{"formula": "fluorinated bixbyite Y2O3(111), with 3.1 bridging F per nm², after adsorbing 2.1 HF per nm²", "case": "1.94 nm² cell", "xc": "RPBE//r2SCAN+rVV10", "ΔV_vac relative to the unmodified surface, referenced to the bulk-like potential in the slab interior [eV]": -0.65}
{"formula": "C in place of O with additional F near the interface of amorphous SiO2 atop amorphous InGaZnO4 in model 2", "case": "depth in a-InGaZnO4 = 3.7 Å, relative to interface 1", "xc": "HISS", "remark": "one site in one model; one charge is only metastable; includes a wider rearrangement of the stack; an unsure charge correction; the same calculation in HSE06 missed its lab check", "thermodynamic charge-state transition energy (+5/+4) measured from the valence band top of amorphous InGaZnO4 [eV]": 5.53}
{"formula": "Pt diffusion within the Σ5 symmetric tilt grain boundary with (210) boundary plane and [001] tilt axis in fcc Rh", "xc": "DFT (r2SCAN)", "remark": "this method missed its lab check", "total activation energy for diffusion along [001] [eV]": 2.38, "total activation energy for diffusion along [1-20] [eV]": 2.58, "change in diffusion activation energy from bulk to boundary (direction of lowest activation energy) [eV]": -1.22, "minimum Q_gb plus segregation energy, relative to lattice diffusion [eV]": -1.51}
{"formula": "clean Si(001)-(2×1) surface", "case": "reaction SiH2Cl2(g) → SiHCl2* + H* (dissociative adsorption) at neighbouring atoms of two dimers in one row (bare Si and bare Si), 2.36 nm² simulation cell", "xc": "HSE06-D3(BJ)//r2SCAN+rVV10", "remark": "not checked against measurements", "adsorption energy prior to reaction, negative for binding [eV]": -0.69}
{"formula": "interstitial Ca in amorphous Al3O3N", "case": "q = +2, cell-to-cell mean", "xc": "DFT (r2SCAN)", "remark": "not checked against measurements; a learned potential made the glass; the glass settles at the lowest site, which raises the barrier", "E_m for migration 10 Å away from the lowest-energy site [eV]": 3.03}
{"formula": "wurtzite-phase ZnO(10-10) carrying 3.0 terminal OH/nm², 3.0 bridging OH/nm² and 3.0 H2O/nm²", "case": "reaction O-H* + Hf(NMe2)4 → O-Hf(NMe2)3* + HNMe2 (first ligand exchange), 1.34 nm² simulation cell", "xc": "RPBE//r2SCAN+rVV10", "remark": "not checked against measurements", "adsorption energy prior to reaction, negative for binding [eV]": 0.96, "E_rxn (separated products vs. separated reactants) [eV]": -0.38, "reaction energy for the lowest-energy site found, between separated reactants and separated products [eV]": -0.46, "energy of reaction from isolated reactants to adsorbed products, before any product desorbs [eV]": 0.58}
{"formula": "In_Ni defect at a site 3.4 Å under the (100) surface of ferromagnetically ordered Ni", "xc": "RPBE on rescaled rev-vdW-DF2 geometries", "remark": "the same calculation in rev-vdW-DF2 missed its lab check on pure metals", "In-for-Ni substitutional energy with μ(In) = E(InH3, gas) − (3/2)E(H2, gas) and μ(Ni) = E(FM bulk Ni) per atom [eV]": -1.39, "energy of segregation from the corresponding site 5.2 Å deep to this site (negative if favorable) [eV]": 0.01}
{"formula": "clean Ir(111)", "case": "band of the antisymmetric deformation of CH3 bonded to N (the lower in wavenumber of 2 such; one mode per cell) at the reacting site before the step NMe2* + H* → HNMe2 (earlier: HNMe2 dissociates at a bond to H), slab model with a cell area of 1.0 nm²", "xc": "DFT-PBEsol", "remark": "not checked against measurements", "IR band intensity per simulation cell (electric field along the surface normal) [km/mol]": 0.0}
{"formula": "interstitial O near the interface of GeO2 on Ge(001)", "case": "0.6 Å into the amorphous GeO2 from interface 1, bonded to 2 Ge at charge 0, bonded to 2 Ge at charge -2", "xc": "HISS", "remark": "one site in one model; shallow levels aren't counted; the defect moves or rebonds away from this site", "defect charge stable across the Ge bandgap [e]": 0.00}
{"formula": "bare monoclinic HfO2(-111)", "case": "surface O atom (bonded to H and 2 Hf; donating an H bond to I; 0.1 Å above the adsorbate-free surface's top heavy atom) beside reacted HI (split into I (on Hf) and H (on O)), coverage 0.76 per nm²", "xc": "r2SCAN ΔSCF on r2SCAN+rVV10 geometries", "remark": "its lab check passed, but had no case like this; other products may be lower", "O 1s BE (vs. E_vac of the adsorbate-free surface, one-point calibration to experiment) [eV]": 536.86, "ΔE_B(O 1s) relative to the substrate line [eV]": 1.37, "O 1s core-level shift excluding final-state screening, relative to the same line of the substrate [eV]": 0.37, "O 1s XPS shift due to final-state effects, measured from the substrate's own peak [eV]": 1.00}
{"formula": "rhombohedral perovskite lanthanum aluminate", "case": "H interstitial (H_{i}), N↑ − N↓ equivalent to 1 μB at q = 0 and 0 μB at q = -1", "xc": "DD-r2SCAN", "remark": "one charge is never the lowest (negative U); one vibration describes it poorly; from an extrapolated curve; such barriers missed their lab check, and real ones can be far lower", "classical electron capture barrier at charge 0 from the configuration coordinate diagram [eV]": 0.02}
{"formula": "wurtzite Al0.67Sc0.33N(0001) capacitor with short-circuited Mo(110) electrodes", "case": "8 cation planes thick, ordered alloy with zigzag chains of the rarer cation, bcc Mo strained to fit the film, abrupt single-domain model, with 1 N removed and 1 O added for each outermost cation at its top interface, polarized away from the top interface", "xc": "RPBE on r2SCAN+rVV10 geometries", "remark": "not checked against measurements", "top-interface n-type SBH change from its stoichiometric value [eV]": -0.05}
{"formula": "2H-aluminum nitride", "case": "Ge-vacancy pair (Ge_{Al}–V_{Al}), charge +1, spin 3/2, about Cs symmetry, nucleus: Al with 4 N at 1.87 to 1.90 Å, 3.18 Å from the atom with the most spin, mean of 2 alike", "xc": "DD-PBE0 on HSE06 geometries", "²⁷Al quadrupolar coupling constant [MHz]": 3.93, "Voronoi spin population of the atom [electrons]": 0.000}
{"formula": "YAG (Y3Al5O12)", "sg": "Ia-3d", "case": "Re on Al's site, on the 16a site with 6 O neighbours at a mean 1.92 Å", "xc": "hybrid DFT (HSE06)", "remark": "spin-orbit coupling matters here, and is left out; less sure for a partly filled d or f shell; the carriers may be the host's own; a charge may not be stable; the host's gap may be too narrow", "E(3+/4+) - E_VBM [eV]": 0.41, "E_CBM - E(3+/4+) [eV]": 5.87}
{"formula": "amorphous InZnO_x (In/Zn = 1/5)", "case": "O atom (neighbours Zn at 1.89 Å (which has 4 O), Zn at 1.95 Å (4 O), Zn at 1.98 Å (4 O), Zn at 2.05 Å (4 O); 3.9 Å from the defect) at an O vacancy (charge +2; the missing O was bonded to 2 In and 2 Zn; nearest metals In at 2.2 Å, Zn at 2.2 Å, In at 2.4 Å, Zn at 2.5 Å and Zn at 3.2 Å)", "xc": "DFT (r2SCAN)", "remark": "not checked against measurements; a learned potential made the glass; the structure isn't a minimum in HSE06; without the cell's charged background, about 0.2 eV higher per unit of positive charge; with the core hole its sign may differ", "O 1s binding energy shift in the initial-state approximation, relative to the O mean in the pristine film [eV]": -0.01, "initial-state chemical shift of the O 1s XPS binding energy from the same atom's defect-free value [eV]": 0.81}
{"formula": "zinc-blende GaAs", "sg": "F-43m", "case": "Zn on Ga's site next to a vacancy of As, net spin 0 μB at charge +2 and 1 μB at charge +1", "xc": "HISS", "remark": "one charge is never the lowest (negative U); such barriers missed their lab check, and real ones can be far lower", "Marcus barrier for valence-band hole capture by the +1 charge state [eV]": 0.02}
{"formula": "indium gallium zinc oxide", "sg": "R3m, No. 160", "case": "Sb dopant on a Zn site (Sb_{Zn}), ordered approximant, net defect charge +3 e, 1×10²⁶ defects/m³, e-ph scattering omitted", "xc": "PBEsol (partly with r2SCAN force constants) + T-matrix and Boltzmann transport", "remark": "the same calculation in r2SCAN missed its lab check on dopants that give free carriers; the real, disordered material conducts heat much less well", "average phonon-defect scattering rate at 1.5 THz due to the mass difference only [ns⁻¹]": 0.66}
{"formula": "GaN(10-10) surface passivated with one fluorine atom on every top-layer gallium and one hydrogen atom on every top-layer nitrogen", "case": "etch step *GaF + HCl(g) → *GaF-Cl + H (on 1 N) (HCl splitting its H-Cl bond), lateral cell size: 0.99 nm²", "xc": "transition-state theory on rev-vdW-DF2//r2SCAN+rVV10", "remark": "not checked against measurements", "log base 10 of the number of barrier crossings per second per open site from the gas at 25 °C and 1 Torr": -32.7, "log base 10 of the number of barrier crossings per second per open site from the gas at 250 °C and 1 Torr": -17.6, "log base 10 of the number of barrier crossings per second per open site from the gas at 600 °C and 1 Torr": -9.5, "log base 10 of the per-second reaction rate constant of the adsorbed species at 25 °C": -29.8, "log base 10 of the per-second reaction rate constant of the adsorbed species at 250 °C": -12.2, "log base 10 of the per-second reaction rate constant of the adsorbed species at 600 °C": -2.8}
{"formula": "non-crystalline In–Ga–Zn oxide with [In]:[Ga]:[Zn] = 1:3:6", "case": "Ga atom (bonded to 4 O at 1.82 to 1.95 Å), pristine, quenched model 8", "xc": "LAK on r2SCAN geometries", "remark": "such values missed their lab check; a learned potential made the glass", "⁷¹Ga quadrupolar coupling constant C_Q [MHz]": 19.9}
{"formula": "gas-phase dissociation Zr(OMe)4(SMe2) → Zr(OMe)3(SMe2) + OCH3", "xc": "r2SCAN-D4//ωB97X-D3(BJ)", "remark": "not checked against measurements", "bond dissociation energy at 0 K [eV]": 4.58}
{"formula": "tantalum", "sg": "Im-3m, No. 229", "case": "random distribution of Ti on the Ta sublattice, defect-to-lattice-site ratio 25.0:100, frozen ions, orientationally averaged", "xc": "r2SCAN + Kubo-Greenwood on PBEsol geometries", "remark": "spin-orbit coupling, which is left out, would probably raise it", "residual resistivity ρ_0 [uOhm cm]": 15.2, "residual resistivity per unit defect concentration [μΩ cm per % of sites]": 0.61}
{"formula": "amorphous In-Zn oxide (In:Zn = 5:1)", "case": "O atom (bonded to 4 In; 2.88 Å from the defect) at interstitial H (charge -1; as H on metal; nearest metals In at 1.7 Å, In at 1.8 Å, In at 2.7 Å, Zn at 3.4 Å and Zn at 3.6 Å)", "xc": "DFT (r2SCAN)", "remark": "not checked against measurements; a learned potential made the glass; usually not the lowest form at this charge; without the cell's charged background, about 0.2 eV higher per unit of positive charge; with the core hole its sign may differ", "O 1s binding energy shift in the initial-state approximation, relative to the O mean in the pristine film [eV]": -0.31, "initial-state chemical shift of the O 1s XPS binding energy from the same atom's defect-free value [eV]": -0.31}
{"formula": "GeSe2 in the amorphous state", "case": "one Ne atom", "xc": "r2SCAN+rVV10", "remark": "not checked against measurements; a learned potential made the glass", "insertion energy at the most favorable site (from the gas phase, negative when bound, median across 5 cells) [eV]": -0.13, "median solution energy over 5 cells with zero-point correction (most favourable site in each, relative to the free gas, negative if bound) [eV]": -0.12}
{"formula": "monoclinic zirconia", "case": "Au dopant on a Zr site (Au_{Zr}), N↑ − N↓ equivalent to 0 μB at q = -1 and 1 μB at q = -2", "xc": "HISS", "remark": "the host also self-traps holes; such barriers missed their lab check, and real ones can be far lower", "classical hole capture barrier at charge -2 from the configuration coordinate diagram [eV]": 1.16, "Marcus barrier for valence-band hole capture by the -2 charge state [eV]": 0.92}